Simulation summary

| Crystal | Symmetry | Case | Method | Remark | Overall reaction energy per removed atom [eV] |
|---|---|---|---|---|---|
| (110) facet of ZnF2 | - | reaction Zn* + 2 F* + NMe3(g) → Zn vacancy + ZnF2(NMe3)(g) at a top Zn atom (originally bonded to 5 F), simulation cell with a 1.65 nm² cross-section parallel to the surface | HSE06-D3(BJ)//r²SCAN+rVV10 | not checked against measurements | 2.55 |
| (001) facet of SnF4 | - | reaction Sn* + 4 F* + 4 HNMe2(g) → Sn vacancy + Sn(NMe2)4(g) + 4 HF(g) at a top Sn atom (originally bonded to 6 F), simulation cell with a 1.65 nm² cross-section parallel to the surface | rev-vdW-DF2//r²SCAN+rVV10 | r2SCAN+rVV10 missed its lab check on which materials etch | 5.40 |
| β-ZrF4(100) plus one ZrF4 formula unit | - | reaction Zr* + 4 F* + HI(g) → ZrF3I(g) + HF(g) at the added Zr atom (originally bonded to 6 F), simulation cell with a 1.54 nm² cross-section parallel to the surface | HSE06-D3(BJ)//r²SCAN+rVV10 | r2SCAN+rVV10 missed its lab check on which materials etch | 1.87 |
| bulk solid MnCl2 | R-3m | etch reaction MnCl2(s) + HI(g) → MnClI(g) + HCl(g) | ωB97M-V//r²SCAN+rVV10 | only r2SCAN+rVV10 has a lab check's verdict | 2.33 |
| bulk solid LaCl3 | P63/m | etch reaction LaCl3(s) + 3 HI(g) → LaI3(g) + 3 HCl(g) | HSE06-D3(BJ)//r²SCAN+rVV10 | only r2SCAN+rVV10 has a lab check's verdict | 3.61 |
| fluorinated m-ZrO2(-111) with 18.0 F/nm² | - | reaction Zr* + 4 F* + CH3CN(g) → Zr vacancy + ZrF4(CH3CN)(g) at a top Zr atom (originally bonded to 6 F; already out on the surface, 6.4 Å from its lattice site), 1.33 nm² cell of a rebuilt version of the surface | r²SCAN+rVV10 | not checked against measurements; the surface has many rebuilt forms, and lower ones may exist; the surface is metastable, as it has a lower form | 1.72 |
| InF3(01-12) | - | reaction In* + 3 F* + 2 H2O(g) → In vacancy + InF(OH)2(g) + 2 HF(g) at a top In atom (originally bonded to 6 F), 1.17 nm² cell | r²SCAN+rVV10 | this method missed its lab check on which materials etch | 5.59 |
| bulk solid NiF2 | P42/mnm | etch reaction NiF2(s) + PMe3(g) → NiF2(PMe3)(g) | HSE06-D3(BJ)//r²SCAN+rVV10 | only r2SCAN+rVV10 has a lab check's verdict; a structure isn't fully relaxed; another spin state is close in energy | 1.98 |
| (01-12) GaF3 at the fivefold site | - | reaction Ga* + 3 F* + SiBr4(g) → Ga vacancy + GaF2Br(g) + SiFBr3(g) at a top Ga atom (originally bonded to 5 F), simulation cell with a 2.01 nm² cross-section parallel to the surface | RPBE//r²SCAN+rVV10 | r2SCAN+rVV10 missed its lab check on which materials etch | 1.27 |
| bulk solid Ga2O3 | C2/m | etch reaction 1/2 Ga2O3(s) + 3 HCl(g) + 2 THF(g) → GaCl3(THF)2(g) + 1.5 H2O(g) | HSE06-D3(BJ)//r²SCAN+rVV10 | only r2SCAN+rVV10 has a lab check's verdict | -1.73 |
| HfF4(100) with a single HfF4 unit added | - | reaction Hf* + 4 F* + 3 HI(g) → HfFI3(g) + 3 HF(g) at the added Hf atom (originally bonded to 6 F), simulation cell with a 1.52 nm² cross-section parallel to the surface | HSE06-D3(BJ)//r²SCAN+rVV10 | r2SCAN+rVV10 missed its lab check on which materials etch | 2.34 |
| (111) facet of CaF2 | - | reaction Ca* + 2 F* + 2 C2H6(g) → Ca vacancy + Ca(C2H5)2(g) + 2 HF(g) at a top Ca atom (originally bonded to 7 F), simulation cell with a 1.52 nm² cross-section parallel to the surface | HSE06-D3(BJ)//r²SCAN+rVV10 | r2SCAN+rVV10 missed its lab check on which materials etch | 12.09 |
| α-AlF3(01-12), 5c site | - | reaction Al* + 3 F* + Hdmae(g) → Al vacancy + AlF2(dmae)(g) + HF(g) (dmae = 2-dimethylaminoethoxide) at a top Al atom (originally bonded to 5 F), simulation cell with a 1.92 nm² cross-section parallel to the surface | RPBE//r²SCAN+rVV10 | r2SCAN+rVV10 missed its lab check on which materials etch | 2.72 |
| bulk HfF4 | C2/c | etch reaction HfF4(s) + NH3(g) → HfF3(NH2)(g) + HF(g) | r²SCAN+rVV10 | - | 3.92 |
| fluorinated rutile SnO2(110) (9.3 F/nm²) | - | reaction Sn* + 4 F* + 4 HNMe2(g) → Sn vacancy + Sn(NMe2)4(g) + 4 HF(g) at a top Sn atom (originally bonded to 5 O and 1 F), simulation cell with a 1.29 nm² cross-section parallel to the surface | rev-vdW-DF2//r²SCAN+rVV10 | r2SCAN+rVV10 missed its lab check on which materials etch; sensitive to the slab's thickness | 6.82 |
| amorphous HfOF2 | - | reaction Hf* + 4 F* + HCOOH(g) → Hf vacancy + HfF3(HCOO)(g) + HF(g) at a top Hf atom (originally bonded to 6 F), 1.39 nm² cell | r²SCAN+rVV10 | this method missed its lab check on which materials etch; one site of one small amorphous model | 3.13 |